Formula	Space group	Case	Functional	Result
BaSr3Zn2	P4mm	-	PBEsol	cell volume per atom 36.5 Å3/atom
Ga7AsSb6	R3m	-	PBEsol	θD from the mean sound velocity 261.6 K
AlInN2	P3m1	+0.5% (11-20) biaxial strain	PBEsol on HSE06 bands with spin–orbit coupling	isotropically averaged electron mobility μe at room temperature 1025 cm² V⁻¹ s⁻¹; average electron mobility in the strained plane at room temperature 1034 cm² V⁻¹ s⁻¹; electron mobility μ⊥ (perpendicular to the strained plane, T = 300 K) 1008 cm² V⁻¹ s⁻¹; hole mobility μh at room temperature (averaged over directions) 45.08 cm² V⁻¹ s⁻¹; in-plane averaged hole mobility μh (strained plane, T = 300 K) 27.34 cm² V⁻¹ s⁻¹; 300 K hole mobility in the direction normal to the strained plane 80.55 cm² V⁻¹ s⁻¹
AlGaCuTi	Pmmm	lattice parameters set to HfCuGaAl values	HSE12s	calculated bandgap 0.00 eV